Computed values

hydroxylated α-Al₂O₃ (0001) with a bridging OH density of 15.3 nm⁻², reaction O-Al(iBu)2* + H2O → O-Al(iBu)(OH)* + isobutane (co-reactant's ligand exchange; following O-H* + Al(iBu)3 → O-Al(iBu)2* + isobutane; the grafted Al is bonded to one O and one OH of the surface), slab area 1.37 nm² per cell by HSE06-D3(BJ)//r²SCAN+rVV10 (remark: r2SCAN+rVV10 missed its lab check on barriers) → activation energy from the adsorbed state 0.91 eV, TS energy relative to isolated reactants 0.23 eV, ΔE‡_rev (adsorbed products → TS) 2.30 eV